Computed values

Within r²SCAN, Li7Si2O10As (Cm, #8) is found to have an energy of formation of -2.5 eV per atom.

Within HSE06, Lu2BeZrO6 (Cmc21) is found to have an energy of formation of -3.4 eV per atom.

Within r²SCAN, molybdenum rhenium silicide (Mo3Re3Si2) (R32, #155) is found to have an energy of formation of -0.1 eV per atom.

Within PBE, niobium tetrachloride (C2/m, #12) is found to have an energy of formation of -1.3 eV per atom. In experiments on NbCl4 (orthorhombic), the formation enthalpy is -694.5 kJ/mol, or -1.44 eV/atom (298 K).

Within r²SCAN, calcium manganese technetium oxide (Ca5Mn3Tc8O24) (R3, #146) is found to have an energy of formation of -2.1 eV per atom.

ReO3Cl (Pmn21, #31) was studied in r²SCAN+rVV10, where its energy of formation equals -1.4 eV per atom.

the W-Ni-Ir-Ga compound W2NiIr4Ga (P4/mmm, #123) was studied in r²SCAN, where its energy of formation equals -0.3 eV per atom.

Within r²SCAN+U, FeP2O6 (C2/c, #15) is found to have an energy of formation of -2.3 eV per atom.

Fe2O3 (Pnma) was studied in r²SCAN+U, where its energy of formation equals -1.7 eV per atom. In the lab, Fe2O3 (haematite, R-3c) shows a formation enthalpy of -824.2 kJ/mol (298.15 K).

Within r²SCAN+U, potassium cobalt oxide (K3CoO4) (C2/m, #12) is found to have an energy of formation of -1.3 eV per atom.

Within r²SCAN+rVV10, lead bromide iodide (Pnma, #62) is found to have an energy of formation of -0.9 eV per atom.

Within r²SCAN, iron zirconium antimonide (Fe2ZrSb) (Fm-3m, #225) is found to have an energy of formation of -0.1 eV per atom.

Within r²SCAN, Mg4Ir7As6 (Im-3m) is found to have an energy of formation of -0.5 eV per atom.

Within r²SCAN, Ti4TaNb2Hg (I4/mmm) is found to have an energy of formation of 0.1 eV per atom.

the Li-Ba-Zn compound LiBa3Zn5 (Fdd2, #43) was studied in r²SCAN, where its energy of formation equals -0.2 eV per atom.

barium calcium thallium antimonide (Ba4CaTl2Sb) (I4/mcm, #140) was studied in r²SCAN+rVV10, where its energy of formation equals -0.7 eV per atom.

Within r²SCAN, TlRb2AsI6 (Fm-3m, #225) is found to have an energy of formation of -0.9 eV per atom.

lithium pyrosilicate (P-421m, #113) was studied in r²SCAN, where its energy of formation equals -2.6 eV per atom.

Within PBE, Fe2Ba4S4I5 (I4/m, #87) is found to have an energy of formation of -1.5 eV per atom.

gallium vanadate (Cmcm, #63) was studied in r²SCAN, where its energy of formation equals -2.3 eV per atom.

potassium sodium chromium oxide (KNaCrO4) (Imma, #74) was studied in r²SCAN+U, where its energy of formation equals -1.9 eV per atom.

Cs5AuTe2 (P63/mmc) was studied in PBE, where its energy of formation equals -0.8 eV per atom.

Within r²SCAN, Rb2SrO4 (I-42d, #122) is found to have an energy of formation of -1.6 eV per atom.

RbMnCrTe2 (I-4m2) was studied in r²SCAN, where its energy of formation equals -0.8 eV per atom.